- Sn3PbS3Se in Cm: HSE06 (remark: doubtful: the cell and its end members may not have kept one structure) energy relative to the composition-weighted average of Pb4S3Se and Sn4S3Se in their C2/m forms -4.011 meV/atom